Simulation summary

2H-silver gallate by HSE03 → calculated min. direct gap 3.220 eV [expt.: AgGaO2 (β, cristobalite structure, Pna21): band gap 2.18 eV]
Sc3AlN4 (P-6m2) by r²SCANh → calculated VBM–CBM gap 2.1 eV